Compound; expt.; Theory; Computed widest gap near the Fermi level [eV]; Computed gap between filled and empty levels [eV]
ilmenite-type LN; LiNbO3 (phase not stated): band gap 4.19 eV (6 K, indirect, optical absorption); HSE06 hybrid DFT; 5.488; 5.488